Computed values

r2SCAN+rVV10 predicts that the reaction AlBr2* + F* + SiBr4(g) → AlBr3* + SiFBr3(g) at a top Al atom (originally bonded to 5 F) on (11-20) facet of α-AlF3 (lateral cell area of 1.39 nm²) (remark: not checked against measurements; a state may be metastable) has a reaction energy of the ligand's uptake of 0.10 eV.
RPBE//rev-vdW-DF2 gives Mo(C6H6) adsorbed on Mo(321) precovered with 16.2 O per nm² (1.11 nm² cell) (remark: the same calculation in rev-vdW-DF2 missed its lab check on clean surfaces; an adsorbed state may be short-lived) a formation energy relative to Mo(s), CH4(g) and H2(g) of 6.66 eV.
r2SCAN on HSE06 geometries gives the Ta_Hf–Sc_Hf center in m-HfO2 (charge -1, spin 1/2, about C1 symmetry, nucleus: Ta with 7 O at 2.01 to 2.24 Å, part of the defect and with the most spin) a net spin within the atom's Voronoi cell of 0.642 electrons.
PBE0-D3(BJ)/SMD//B3LYP-D4 gives the aqueous cleavage of the Si-N bond of Si(OH)2F-NHSiH3 (a cluster model of silicon nitride) by H2PO4⁻ (3 further explicit waters, etchant at 1 mol/L, associative path) (remark: this method missed its lab check) a Gibbs free energy change from the separated reactants to the product complex at 25 °C of -32.3 kJ mol⁻¹.
hybrid DFT (HSE06) predicts that In substituting for P near the interface between Al2O3 and In-terminated InP(001) (4.7 Å into the InP from interface 2, the lower cation-terminated (001) face of InP against Al2O3, at a site bonded to 4 In) (remark: one site in one model) has a net spin magnetic moment in charge state +1 of 1 μB, a nearest-neighbor distance of the In atom, to In, charge state +1 of 2.748 Å, an intrinsic atomic orbital charge, In atom, q = +1 of -0.03 e and a maximum Hirshfeld spin moment on a single atom (In), charge state +1 of 0.28 μB.
r2SCAN with a full core hole gives an O atom (neighbours Ga at 1.87 Å (which has 5 O), Zn at 1.97 Å (4 O), In at 2.11 Å (6 O); 3.07 Å from the defect) at an O vacancy (charge 0; the missing O was bonded to 1 In, 1 Ga and 1 Zn; nearest metals In at 1.4 Å, Zn at 1.9 Å, Zn at 2.7 Å, Ga at 3.1 Å and In at 3.4 Å) in amorphous In-Ga-Zn-O (In:Ga:Zn = 4:2:3) (remark: such values missed their lab check; a learned potential made the glass) a change in oxygen K-edge X-ray absorption onset energy from that of the same atom without the defect of -0.22 eV and a shift of the intensity-weighted mean energy of the O K-edge absorption vs. the same atom with the defect absent of 0.17 eV.
rev-vdW-DF2//r2SCAN+rVV10 predicts that the etch step (*Si)2SiI2 + HI(g) → (*Si)SiI3 + *SiH (HI breaking the Si-Si back bond; once the site has reacted with 1 HI) on hydrogen-passivated Si(100)-2×1 surface with one hydrogen atom on each dimer atom (periodic slab with a lateral area of 1.18 nm²) (remark: not checked against measurements) has an energy of adsorption before reaction (negative = favourable) of -0.24 eV and a ΔE_rxn from isolated reactants to product of -0.58 eV.
optB88-vdW//rev-vdW-DF2 predicts that SiCl3CH3(a) → SiCl2CH3(a) + Cl(a) on the Si-terminated (110) face of Mo5Si3 (remark: the same calculation in rev-vdW-DF2 missed its lab check) has a reaction barrier measured from the adsorbed reactant of 0.64 eV and a transition-state energy relative to the gas-phase reactant of 0.11 eV.
hybrid DFT (HSE06) gives the H_i–Mg_Al center in θ-Al2O3 [#12] (charge -1, spin 1/2, on the Al site with 6 O at a mean 1.93 Å, about C1 symmetry, nucleus: O with 1 H at 1.43 Å, 2 Al at 1.75 to 1.87 Å and 1 Mg at 2.06 Å, 1.43 Å from the atom with the most spin) (remark: this charge is never the stable one) a principal component of A(¹⁷O) with the smallest absolute value of -139 MHz, an intermediate-magnitude principal value of the ¹⁷O hyperfine tensor of -139 MHz, an oxygen-17 hyperfine interaction tensor eigenvalue farthest from zero of -244 MHz and a core-polarisation term of the isotropic ¹⁷O HFCC of 27.3 MHz.
r2SCAN+rVV10 gives P [#64] (black-P-type (axes a < c < b), uniaxial tensile stress along [100]) (remark: past the first instability in r2SCAN+rVV10) a relative change in volume ΔV/V0 under 22.5% tensile strain of -2.1 %, a relative change in volume ΔV/V0 under 25% tensile strain of -2.5 %, a relative change in volume ΔV/V0 under 27.5% tensile strain of -2.7 % and a relative change in volume ΔV/V0 under 30% tensile strain of -3.2 %.
optB86b-vdW on r2SCAN geometries gives Ca dissolved in Ni2Si [#62] (Δμi ≤ 0 and vacancy E_f ≥ 0 as the only bounds on the rich limits, no limits from other compounds) (remark: the same calculation in r2SCAN missed its lab check; this route is in doubt) an equilibrium activation energy for diffusion by the Ni vacancy mechanism, relative to its most stable site (Ni-rich limit) of 3.90 eV and a Si-rich equilibrium activation enthalpy of diffusion via V_Ni, with its most stable site as the zero of energy of 1.54 eV.
r2SCAN+rVV10 gives a gain peak (mostly the umbrella of CH3 bonded to three Ru) in the infrared difference spectrum (after less before, reacting groups only, field normal to the surface, 20 cm-1 line width) of the step AlMe2(OiPr) → AlMe(OiPr)* + Me* on bare Ru(0001) (1.0 nm² cell) (remark: such values missed their lab check in r2SCAN+rVV10; the product may have lower forms) a harmonic frequency of 1186 cm⁻¹.
ωB97X-D3(BJ) predicts that the gas-phase abstraction Ni(EtCp)2 + CH3 → Ni(cyclo[C(CHCH3)CHCHCHCH])(EtCp) + CH4 (remark: spin-contaminated) has an entropy change from separated reactants to the transition state on the doublet potential energy surface at 298 K and 1 bar of -140.0 J/(mol K) and a ΔE_ZPE (doublet TS minus separated reactants) of -3.8 kJ mol⁻¹.
rev-vdW-DF2 gives an ordered monolayer of the carboxylic acid C5H10O2 (R-COOH → RCOO* + H*, R = butyl, H* on a surface anion) on rutile GeO2, clean (110) surface (remark: not checked against measurements; sensitive to the slab's thickness; a small difference, which magnifies errors; at one density or more, protons moved, so the layer isn't quite the equation's product) a ΔE_rxn per additional molecule for a coverage change from 3.74 to 4.20 nm⁻² (exothermic if negative) of -0.7 eV.
RPBE on r2SCAN geometries predicts that Ir dissolved in MoP [#187] (Δμi ≤ 0 and vacancy E_f ≥ 0 as the only bounds on the rich limits, no limits from other compounds) (remark: not checked against measurements) has an equilibrium activation energy for diffusion by the interstitial mechanism, relative to its most stable site (Mo-rich limit) of 5.48 eV and an equilibrium activation energy for diffusion by the interstitial mechanism, relative to its most stable site (P-rich limit) of 6.73 eV.
HSE06 ΔSCF on r2SCAN+rVV10 geometries gives a Hf atom (bonded to 4 Cl, and to 2 N of the surface) of intact adsorbed HfCl4 on clean (10-10)-oriented GaN surface (1.01 nm⁻² coverage) (remark: its lab check passed, but had no case like this; its calibration, in a metal, may not carry over; less sure, as electrons probably drifted into a level that the hole pulls down; less sure for a transition metal in a compound) an EB(Hf 4f7/2) (adsorbate-free surface E_vac = 0, calibrated to one experimental line) of 22.28 eV.